First-principles data

According to DFT (r2SCAN), Ag₃Cu₃Sn₂ (Pmm2) (ε_biaxial = -0.75%, strain plane (100) in the ordered-cell basis) has a D(E) averaged from about 0.4 eV below to about 0.4 eV above EF of 0.240 states/eV per atom.

According to PBE+D3(BJ), a neutral S-on-Se antisite (next to 3 Sc) in ScVS2Se2 (P3m1) (24-atom cell) has a D(E) averaged from about 0.4 eV below to about 0.4 eV above EF of 0.516 states/eV per atom, a spin polarization ratio near the Fermi energy of -7.50 %, a total magnetic moment per cell of 3.472 μ_B and a maximum local spin moment of 0.781 μ_B.

According to rSCAN, ordered Ta₁.₅Nb₁.₅S₂O₂ (Pm) has a D(E) averaged from about 0.4 eV below to about 0.4 eV above EF of 0.364 states/eV per atom.

At the DFT (r2SCAN) level, a neutral missing Mg atom (site 2 of 7) in LiMg₁₄Zr (Amm2) (supercell size: 32 atoms) shows a D(E) averaged from about 0.4 eV below to about 0.4 eV above EF of 0.459 states/eV per atom.

At the DFT (r2SCAN) level, a neutral missing Mg atom in ordered Mg₀.₅Hg₀.₂₅Zn₀.₂₅O (P4/mmm) (supercell size: 32 atoms) shows a D(E) averaged from about 0.4 eV below to about 0.4 eV above EF of 0.122 states/eV per atom.

According to DFT (PBEsol), W2AuAl5 (P4/mmm) has a D(E) averaged from about 0.4 eV below to about 0.4 eV above EF of 0.302 states/eV per atom.

According to DFT (LDA), V₂RuIrO₈ (P2/m) has a D(E) averaged from about 0.4 eV below to about 0.4 eV above EF of 0.632 states/eV per atom, a spin polarization ratio near the Fermi energy of -1.28 % and an enthalpy of mixing ΔH_mix from the P2/m end members Ru₃IrO₈ and V₃IrO₈ of 17.31 meV/atom.

At the PBE+D3(BJ) level, Cl incorporated on the Se sublattice in ZrSeTe (P-3m1) (1-in-8 replacement) shows a D(E) averaged from about 0.4 eV below to about 0.4 eV above EF of 0.309 states/eV per atom.

According to DFT (PBEsol), a neutral C vacancy in Nb2CN (R-3m) (28-atom cell) has a D(E) averaged from about 0.4 eV below to about 0.4 eV above EF of 0.368 states/eV per atom.

At the DFT (PBEsol) level, Mn substituting for Al in Al2CoCu (P4/mmm) (6.25% Mn) shows a D(E) averaged from about 0.4 eV below to about 0.4 eV above EF of 0.440 states/eV per atom, a spin polarization ratio near the Fermi energy of 1.90 %, a total magnetic moment per cell of 6.316 μ_B and a maximum local spin moment of 3.022 μ_B.

According to DFT (PBEsol), Mg incorporated on the Si sublattice (site 1 of 6) in ordered Si₀.₅Sn₀.₅ (P3m1) (with 5.56% magnesium) has a D(E) averaged from about 0.4 eV below to about 0.4 eV above EF of 0.240 states/eV per atom.

According to PW91, Hf₂ZrMoPb₂ (C2/m) has a D(E) averaged from about 0.4 eV below to about 0.4 eV above EF of 0.586 states/eV per atom.

At the DFT (LDA) level, a sheet of ZnSiS3 shows a D(E) averaged from about 0.4 eV below to about 0.4 eV above EF of 0.226 states/eV per atom.

At the DFT (PBEsol) level, In₄SnPb₃ (I-42m) shows a D(E) averaged from about 0.4 eV below to about 0.4 eV above EF of 0.548 states/eV per atom.

At the DFT (PBE) level, 211 MAX phase Nb₂AlC shows a D(E) averaged from about 0.4 eV below to about 0.4 eV above EF of 0.370 states/eV per atom.

At the optB86b-vdW level, a neutral S interstitial in ordered Ta₀.₂₅Nb₀.₇₅SSe (P3m1) (supercell size: 36 atoms) shows a D(E) averaged from about 0.4 eV below to about 0.4 eV above EF of 0.596 states/eV per atom.